compound; symmetry; system; theory; remark; result
HfNb2C3; #164; -; DFT (r2SCAN); -; formation energy -0.9 eV per atom
Ni5Sn; #155; Zn atom occupying a Ni lattice site (next to 9 Ni and 3 Sn), 1 in 20; DFT (PBEsol); -; "lattice constant a 4.444 Å; lattice constant c 12.51 Å; mean distance from the doped site to its 12 nearest neighbours 2.574 Å; change in volume per atom 1.080 %"
BaMgAsH; P4/nmm; (100) surface, 11.0 Å film; hybrid DFT (HSE06); -; surface energy 0.8 J/m²
CaAu2AgAl2; P-3m1; (10-10) surface, 7.7 Å film; hybrid DFT (HSE06); doubtful: it includes the strain energy of another functional's geometry; surface energy 1.2 J/m²
Y2ScNiCu2Al3; Amm2; -; r2SCAN+rVV10+SOC; -; density of states within about 0.4 eV of the Fermi level 0.674 states/eV per atom
Sr3Al2MoO9; P-3m1; neutral Sr vacancy (site 2 of 2), 45-atom cell; DFT (LDA); -; "calculated widest gap near the Fermi level 1.504 eV; calculated gap between filled and empty levels 0.000 eV"
FeIr2Ni; I-4m2; (100) surface, 5.5 Å film; hybrid DFT (HSE06); -; calculated band gap 0.0 eV
Pd2CuSn; #123; Ga atom occupying a Sn lattice site, 1 in 8; SOGGA; -; density of states within about 0.4 eV of the Fermi level 0.449 states/eV per atom
WMo; -; (100) film, about 8 Å thick, with Ru for the outermost Mo; rev-vdW-DF2; -; work function 4.4 eV
NbAsSe5; -; sheet; hybrid DFT (HSE06); doubtful: the k-mesh, or the interpolation on it, may be too coarse; work function 4.9 eV
Hg2ZnTe3; #9; -; hybrid DFT (HSE06); -; "lattice constant a 7.853 Å; lattice constant b 13.63 Å; lattice constant c 7.853 Å; density 7.114 g/cm³; mean distance to the nearest neighbour 2.723 Å; β of the conventional cell 109.3 °"
Ba2MgCu2; #127; -; DFT (PBEsol); -; density of states within about 0.4 eV of the Fermi level 0.669 states/eV per atom
Mo2CoNi2Si4; P-3m1; (11-20) surface, 7.5 Å film; HSEsol; -; calculated band gap 0.0 eV
Sc5Ti3N8; #166; neutral vacancy on the N sublattice (next to 4 Sc and 2 Ti), 32-atom cell; hybrid DFT (HSE06); -; density of states within about 0.4 eV of the Fermi level 0.226 states/eV per atom
(100)-oriented Cd5S2Se3 surface; #44; 8.5 Å film; DFT (PBEsol); -; surface energy 0.4 J/m²
(100)-oriented Ba2Ca2SbBiS surface; #107; 10.4 Å film; r2SCAN+SOC; -; surface energy 0.6 J/m²
(110)-oriented TiNb surface; #139; 4.9 Å film; vdW-DF2; -; work function 3.8 eV
GeSi9C2; Pmm2; -; DFT (LDA); -; density of states within about 0.4 eV of the Fermi level 0.063 states/eV per atom
SrCa5Sn10; #38; -; DFT (r2SCAN); -; calculated band gap 0.0 eV
SnHgS2; P-3m1; (11-20) surface, 3.6 Å film; DFT (PBEsol); -; surface energy 0.2 J/m²
Mg2Pd5Ag5; #12; -; SevenNet-l3i5 (machine-learned potential); -; "shear modulus (Hill average) 29.98 GPa; Young's modulus (Hill average) 82.11 GPa; highest zone-centre vibration of the computed cell 234.0 cm⁻¹; Poisson's ratio (Hill average) 0.370; longitudinal speed of sound in a polycrystal 3.961 km/s; transverse speed of sound in a polycrystal 1.802 km/s"
CaMn2Bi2; P-3m1; Ag substituting for Mn, 1 in 12; r2SCAN+rVV10; doubtful: the moment doesn't fit the electron count, so bands are partly filled on this k-mesh; "net spin moment of the cell 5.11 μB; largest spin moment on one atom 4.451 μB"
Ti2V2CrC5; #160; neutral vacancy on the C sublattice (next to 3 Cr and 3 V), 40-atom cell; DFT (PBEsol); -; largest spin moment on one atom 0.982 μB
Ra2CaSeO6; #225; -; DFT (r2SCAN); -; mean electron effective mass 0.47 electron masses